Computed values

r2SCAN+rVV10 run on tetragonal N₂RbV [I4̄2d, tetragonal], (101) surface plane finished: ionization energy = 2.9 eV
r²SCAN run on tetragonal Cd₂CuGaS₄ [I4̄2m, tetragonal], (102) surface plane finished: ionization energy = 5.3 eV
r2SCAN+rVV10 run on dehydroxylated pyrophyllite (Al₂O₁₁Si₄), (001) surface plane finished: ionization energy = 7.3 eV
r²SCAN run on monoclinic NaO₈ScW₂ [P2/c, monoclinic], (010) surface plane finished: ionization energy = 7.6 eV
r2SCAN+rVV10 run on monoclinic BiP₅ [P2₁/m, monoclinic], (100) surface plane finished: ionization energy = 4.4 eV
r²SCAN run on orthorhombic As₂Ni₃O₈ [Cmce, orthorhombic], (131) surface plane finished: ionization energy = 6.9 eV
r²SCAN run on rhombohedral ordered In₁.₅Al₀.₅O₃ [R3̄, rhombohedral], (213̄4) surface plane finished: ionization energy = 5.6 eV
r²SCAN run on rhombohedral CsSe₂Y [R3̄m, rhombohedral], (101̄4) surface plane finished: ionization energy = 4.5 eV
r2SCAN+rVV10 run on tetragonal ordered Hg₀.₅Cd₀.₅S [P4̄m2, tetragonal], (001) surface plane finished: ionization energy = 6.0 eV
r²SCAN run on monoclinic BCsSe₃ [P2₁/c, monoclinic], (110) surface plane finished: ionization energy = 4.0 eV
r²SCAN run on defect chalcopyrite CdAl2S4 [I-4], (100) surface finished: ionization energy = 6.6 eV
r2SCAN+rVV10 run on trigonal BaCu₂S₄Sn [P3₁21, trigonal], (0001) surface plane finished: ionization energy = 3.5 eV
r2SCAN+rVV10 run on monoclinic B₂Li₂Se₅ [C2/c, monoclinic], (302̄) surface plane finished: ionization energy = 5.5 eV
r2SCAN+rVV10 run on orthorhombic F₅SbSr [Pbcm, orthorhombic], (010) surface plane finished: ionization energy = 7.2 eV
r²SCAN run on cubic Ba₂LaO₆Pa [Fm3̄m, cubic], (210) surface plane finished: ionization energy = 3.8 eV
r²SCAN run on stannite Cu₂MgSe₄Sn, (001) surface plane finished: ionization energy = 5.1 eV